Calculated properties

crystal; space group; case; theory; remark; density of states within about 0.4 eV of the Fermi level [states/eV per atom]
SnSi3Ge4; R3m; As_Ge defect (site 2 of 4), 6.25% As-doped; LDA; doubtful; 0.143
In4SeS3; Pm-3m; -; SCAN; -; 0.423